We ran r2SCAN on a niobium-on-tin substitution in La2Sn2O7 (lanthanum stannate) (space group Fd-3m, No. 227) (sublattice concentration 1/8) and found that its net spin magnetization integrated over the cell is 1 μ_B and its maximum local spin moment is 0.546 μ_B.

When a neutral Al vacancy in InGa2AlP4 (space group I-4) (40-atom cell) is calculated with GAM, the net spin magnetization integrated over the cell is 3.002 μ_B and the maximum local spin moment is 0.282 μ_B.

When neutral tin on the tellurium site (7-fold site) in BaCs2Sn2Te4 (space group C2/m, No. 12) (27-atom supercell) is calculated with PBEsol, the net spin magnetization integrated over the cell is 2 μ_B and the maximum local spin moment is 0.579 μ_B.

We ran PBEsol on an antimony-on-silicon substitution (site 5 of 5) in triclinic CaO5Si2 (sublattice concentration 1/8) and found that its net spin magnetization integrated over the cell is 1 μ_B and its maximum local spin moment is 0.222 μ_B.

We ran BLYP on N substituting for O (site 1 of 4) in MgZn3O4 (space group Pmc21) (12.5% N) (remark: doubtful: the moment doesn't fit the electron count, so bands are partly filled on this k-mesh) and found that its net spin magnetization integrated over the cell is 0.750 μ_B and its maximum local spin moment is 0.464 μ_B.

When an arsenic-on-sulfur substitution (site 2 of 3) in a sheet of S6Se4Sn5 (sublattice concentration 1/12) is calculated with PBEsol (remark: doubtful), the net spin magnetization integrated over the cell is 0.320 μ_B and the maximum local spin moment is 0.069 μ_B.

We ran r2SCAN on Sb substituting for Zn in Rb3ZnH5 (space group I4/mcm) (1 in 4) and found that its net spin magnetization integrated over the cell is 1 μ_B and its maximum local spin moment is 0.236 μ_B.

We ran LDA on a nitrogen-on-oxygen substitution (3-fold site) in BiLuO4 (space group C2/c, No. 15) (sublattice concentration 1/16) and found that its net spin magnetization integrated over the cell is 1 μ_B and its maximum local spin moment is 0.535 μ_B.

When a neutral O vacancy (4-fold site) in LiRuBi2O6 (space group P21/c) (40-atom cell) is calculated with vdW-DF-cx (remark: not the ground state; doubtful: the moment doesn't fit the electron count, so bands are partly filled on this k-mesh), the net spin magnetization integrated over the cell is 8.203 μ_B and the maximum local spin moment is 1.549 μ_B.

We ran r2SCAN+rVV10 on P substituting for S in CaPd3S4 (space group Pm-3n) (1 in 16) and found that its net spin magnetization integrated over the cell is 0.926 μ_B and its maximum local spin moment is 0.350 μ_B.

We ran HLE17 on a chromium-on-magnesium substitution in MgAl2O4 (magnesium aluminate) (space group I41/amd, No. 141) (sublattice concentration 1/4) and found that its net spin magnetization integrated over the cell is 4 μ_B and its maximum local spin moment is 3.787 μ_B.

We ran PBEsol on Br substituting for Se (site 2 of 2) in Ca5MnSe6 (space group C2/m) (1 in 18) and found that its net spin magnetization integrated over the cell is 14 μ_B and its maximum local spin moment is 4.387 μ_B.

We ran r2SCAN on a neutral silicon vacancy defect in GeN4SiZn2 (space group I-42m, No. 121) (40-atom supercell) and found that its net spin magnetization integrated over the cell is 4 μ_B and its maximum local spin moment is 0.634 μ_B.

We ran r2SCAN+D3(BJ) on N substituting for O (next to 2 Ge and 1 Ti) in HfTiGe2O8 (space group Pmmm) (1 in 32) and found that its net spin magnetization integrated over the cell is 1 μ_B and its maximum local spin moment is 0.745 μ_B.

When neutral phosphorus on the gallium site (site 1 of 4) in AlGaP2 (space group C2, No. 5) (32-atom supercell) is calculated with mBEEF (remark: doubtful), the net spin magnetization integrated over the cell is 0.222 μ_B and the maximum local spin moment is 0.028 μ_B.

We ran PBEsol on a lead-on-nickel substitution in wolframite-type nickel molybdate (sublattice concentration 1/4) (remark: not the ground state) and found that its net spin magnetization integrated over the cell is 6 μ_B and its maximum local spin moment is 1.522 μ_B.

When Sn substituting for Bi in Ca4NBiSe (space group Cmcm) (1 in 4) is calculated with LDA (remark: doubtful), the net spin magnetization integrated over the cell is 0.007 μ_B and the maximum local spin moment is 0.001 μ_B.

We ran PBEsol+SOC on a neutral indium vacancy defect in Cl6In2MnPb (space group R-3, No. 148) (30-atom supercell) and found that its net spin magnetization integrated over the cell is 13.99 μ_B, its maximum local spin moment is 4.292 μ_B and its magnitude of the largest atomic orbital magnetic moment is 0.007 μ_B.

We ran r2SCAN+D3(BJ) on a neutral Cu-on-Hf antisite in Cu2HfSe3 (space group P21/m) (24-atom cell) (remark: doubtful: the moment doesn't fit the electron count, so bands are partly filled on this k-mesh) and found that its net spin magnetization integrated over the cell is 0.555 μ_B and its maximum local spin moment is 0.046 μ_B.

We ran mBEEF on a neutral nitrogen vacancy defect (site 3 of 3) in ClN3Pb (space group P21/m, No. 11) (40-atom supercell) and found that its net spin magnetization integrated over the cell is 1 μ_B and its maximum local spin moment is 0.271 μ_B.

When a carbon-on-nitrogen substitution (site 6 of 6) in BaN3W (space group P1, No. 1) (8.33% C doping) is calculated with optB86b-vdW (remark: doubtful: the moment doesn't fit the electron count, so bands are partly filled on this k-mesh), the net spin magnetization integrated over the cell is 0.774 μ_B and the maximum local spin moment is 0.117 μ_B.

We ran PBEsol on a lithium substitutional (site 2 of 2) in S (sulfur) (space group P32, No. 145) (sublattice concentration 1/27) and found that its net spin magnetization integrated over the cell is 1 μ_B and its maximum local spin moment is 0.314 μ_B.

When a phosphorus-on-oxygen substitution (site 1 of 2) in rhodium(III) oxide(II) (sublattice concentration 1/24) is calculated with r2SCAN, the net spin magnetization integrated over the cell is 1 μ_B and the maximum local spin moment is 0.131 μ_B.

We ran PBEsol on neutral arsenic on the aluminum site (site 2 of 4) in Al2AsIn2Sb3 (space group Cm, No. 8) (48-atom supercell) (remark: doubtful: it relaxed to a cell whose proportions differ from the given one's by over 8%) and found that its net spin magnetization integrated over the cell is 0.224 μ_B and its maximum local spin moment is 0.019 μ_B.